Simulation summary

MgAg2SiSSe3 (space group Cm)
functional: PBEsol
remark: doubtful
reciprocal of the direction-averaged inverse hole effective mass: 0.728 m_e

CuSbSeTe (space group C2/m, No. 12)
functional: r2SCAN+D3(BJ)
remark: doubtful
reciprocal of the direction-averaged inverse hole effective mass: 0.464 m_e

MgCd2ZnTe3S (space group Cm, No. 8)
functional: SCAN+rVV10
reciprocal of the direction-averaged inverse hole effective mass: 0.289 m_e
MgCd2ZnTe4–MgCd2ZnS4 mixing energy (P-42m endmembers as reference): 30.19 meV/atom

Li6TaNbO8 (space group P-1, No. 2)
functional: BLYP
reciprocal of the direction-averaged inverse hole effective mass: 1.297 m_e

LiBaGaP2 (space group C2/m, No. 12)
functional: GAM
reciprocal of the direction-averaged inverse hole effective mass: 0.370 m_e

BiSbSe3 (space group Pmn21, No. 31), atomically thin sheet, 3-layer stack
functional: SG4
reciprocal of the direction-averaged inverse hole effective mass: 0.603 m_e

Y6S3Te2Se4 (space group P1)
functional: r2SCAN+rVV10
reciprocal of the direction-averaged inverse hole effective mass: 0.989 m_e

AlCl3 (space group R-3)
functional: r2SCAN+rVV10
remark: doubtful
reciprocal of the direction-averaged inverse hole effective mass: 3.105 m_e